Computed values

PBE predicts that the (100) surface of Ni2B [I4/mcm] (9.9 Å film) has a density of electronic states g(E) within roughly 0.2 eV on either side of the Fermi level of 0.718 states/eV per atom.
PBEsol gives the (110) surface of ZrTaC2 [P4/mmm] (6.9 Å film) a density of electronic states g(E) within roughly 0.2 eV on either side of the Fermi level of 0.283 states/eV per atom.
rev-vdW-DF2 gives a 2D sheet of orthorhombic SnGeSe2 [No. 26] (1-layer-thick film) a formation energy of -0.21 eV/atom.
r2SCAN+rVV10 gives a sheet of TaZrS4 [P2/m] (2 layers) a work function Φ of 5.31 eV.
RPBE predicts that hexagonal Pd6Si2Ge [No. 174] has a density of electronic states g(E) within roughly 0.4 eV on either side of the Fermi level of 0.223 states/eV per atom.
PBE predicts that Bi substituting for W in WMo3N4 [P-3m1] (1 in 4) has a unit-cell edge length a of 2.886 Å, a lattice parameter c of 11.66 Å, an average distance from the impurity site to the 6 nearest atoms of 2.442 Å and a change in average atomic volume of 3.572 %.
LDA predicts that the (101) surface of Re2B [I4/mcm] (3.5 Å film) has a mean NN distance of 2.248 Å, a film thickness (nucleus to nucleus) of 2.000 Å and a shortest interatomic distance of 2.219 Å.
PET-OMat-S (machine-learned potential) predicts that tetragonal PtAu [No. 123] has a cell volume per atom of 16.7 Å³/atom.
r²SCAN gives the (010) surface of NbSn2 [Fddd] (9.8 Å film) a density of electronic states g(E) within roughly 0.2 eV on either side of the Fermi level of 0.622 states/eV per atom.
PBEsol+D3(BJ) gives monoclinic In3AlGa2S2Se4 [No. 8] (remark: doubtful: it includes the strain energy of another functional's geometry) a formation energy of -0.53 eV/atom.
PBE+D3(BJ) predicts that neutral antisite Se on the S sublattice in trigonal Ga4Se3S [No. 156] (32-atom supercell) has a mean radial displacement of the defect's first coordination shell (positive outward) of 0.037 Å and a largest atomic shift in the host crystal of 0.037 Å.
HSE06@PBE gives SiSn [P3m1] a computed band-gap energy of 0.95 eV.
LDA predicts that a (11-20) slab of rhombohedral Pb2TeS [No. 166] (thickness t = 8.7 Å) has an electron affinity (EA) of 3.83 eV.
PBEsol gives rhombohedral Zr3Si3N8 [No. 146] a unit-cell edge length a of 9.181 Å and a lattice parameter c of 6.699 Å.
r²SCAN gives the (11-20) surface of VMoN2 [P-6m2] (6.9 Å film) a density of electronic states g(E) within roughly 0.2 eV on either side of the Fermi level of 0.554 states/eV per atom.
PBE gives SnGe2Te3 [Cm] a cell volume per atom of 29.7 Å³/atom.